We ran RPBE on H2S on the bare ruthenium (10-10) surface (coverage 1.09 per nm², reacted: split into S (on Ru) and 2 × H (on Ru), 2 S-H bonds opened) (remark: the same calculation in r2SCAN+rVV10 missed its lab check; other products may be lower) and found that its ΔE_ads, reactive, from the gas phase (exothermic < 0) is -3.15 eV.